Simulation summary

crystal  space group  method  result
CsAu(NH3)  C2/c  r2SCAN  abs(CQ) for N 3.72 MHz; frequency of the uppermost N NQR line 2.85 MHz
Pd4CuBi  C2/m  r2SCAN  abs(CQ) for Bi 138 MHz; frequency of the uppermost Bi NQR line 21.5 MHz
As₂GeHf₃  Immm  r2SCAN  abs(CQ) for As 7.67 MHz; frequency of the uppermost As NQR line 3.84 MHz
CrScTe₄  Imma  r²SCAN+rVV10  abs(CQ) for Cr 4.64 MHz; frequency of the uppermost Cr NQR line 2.44 MHz
Ag₂In₃IrY₃  P6̄2m  r2SCAN  abs(CQ) for In 39.8 MHz; frequency of the uppermost In NQR line 6.41 MHz
C₁₀H₁₀CdCl₂N₂S₂  C2/c  r²SCAN+rVV10  abs(CQ) for Cl 18.9 MHz; frequency of the uppermost Cl NQR line 9.65 MHz
Nb4CoP  P4/mcc  r2SCAN  abs(CQ) for Co 14.1 MHz; frequency of the uppermost Co NQR line 3.02 MHz; principal component of the electric field gradient at the phosphorus site 7.78 ×10²¹ V/m²; quadrupole asymmetry parameter for phosphorus 0.00
Cl₅CuK₂Mg  Cmc2₁  r²SCAN+rVV10  abs(CQ) for Mg 4.01 MHz; frequency of the uppermost Mg NQR line 1.11 MHz
AlGaMg₄  Amm2  r2SCAN  abs(CQ) for Al 2.71 MHz; frequency of the uppermost Al NQR line 0.729 MHz
BiLi₄NiO₆  C2  r²SCAN+U  abs(CQ) for Ni 31.6 MHz; frequency of the uppermost Ni NQR line 15.8 MHz
Au₄Ge₃MgSr₂  P4̄m2  r2SCAN  abs(CQ) for Mg 0.984 MHz; frequency of the uppermost Mg NQR line 0.295 MHz
Cs2NaAu3F12  R-3  r2SCAN  abs(CQ) for Na 1.10 MHz; frequency of the uppermost Na NQR line 0.548 MHz
BaFN₂  Pmmn  r2SCAN  abs(CQ) for N 2.47 MHz; frequency of the uppermost N NQR line 2.39 MHz; principal component of the electric field gradient at the fluorine site 0.24 ×10²¹ V/m²; quadrupole asymmetry parameter for fluorine 0.01
InO₆RhSr₃  R3̄c  r2SCAN  abs(CQ) for In 168 MHz; frequency of the uppermost In NQR line 28.1 MHz; principal component of the electric field gradient at the rhodium site 2.91 ×10²¹ V/m²; quadrupole asymmetry parameter for rhodium 0.00; principal component of the electric field gradient at the oxygen site -6.31 ×10²¹ V/m²; quadrupole asymmetry parameter for oxygen 0.87
Ba₂CrO₅  I4mm  r2SCAN  abs(CQ) for Cr 21.8 MHz; frequency of the uppermost Cr NQR line 10.9 MHz
Ca2AsI  R-3m  r²SCAN+rVV10  abs(CQ) for As 23.7 MHz; frequency of the uppermost As NQR line 11.8 MHz; principal component of the electric field gradient at the iodine site 2.07 ×10²¹ V/m²; quadrupole asymmetry parameter for iodine 0.00; abs(CQ) for I 34.4 MHz; frequency of the uppermost I NQR line 10.3 MHz